DFT results

Calculations on YInO3 (Pnma) (+3% biaxial strain in the (001) plane, other dimensions held) with DFT (PBEsol) yield an energy relative to the unstrained cell of 24.84 meV/atom and a mean in-plane stress, positive in tension of 9.611 GPa.

Calculations on orthorhombic intermetallic HfTiPd₂W₂ (Imm2, #44) with DFT (PBEsol) yield a lowest optical phonon at the zone centre (negative if imaginary) of -33.20 cm⁻¹.

Calculations on Ra2LaSbO6 (R-3) (-0.75% uniaxial strain along [11-20]) with HSE06 hybrid DFT yield a calculated band gap of 5.61 eV.

Calculations on tetragonal KRbH₂Cl₄ (I422, #97) with AFQMC yield a cohesive energy of 2.914 eV/atom.